Calculated properties

rhombohedral barium titanium oxide, Fe_Ti defect | DFT-r2SCAN | iron Bader net charge at a total defect charge of +3: 1.97 e | iron Bader net charge at a total defect charge of +2: 1.94 e | iron Bader net charge at a total defect charge of +1: 1.92 e | iron Bader net charge at a total defect charge of -1: 1.84 e | iron Bader net charge at a total defect charge of -2: 1.54 e
orthorhombic perovskite lead zirconium oxide in Pbam, #55, Fe_Zr defect | DFT-r2SCAN | iron Bader net charge at a total defect charge of -4: 1.22 e